Simulation summary

PBE+D3(BJ) gives AsSb$_3$Se$_3$Te$_3$ in No. 8 a mean distance from the As site to its 5 nearest neighbours of 2.830 Å.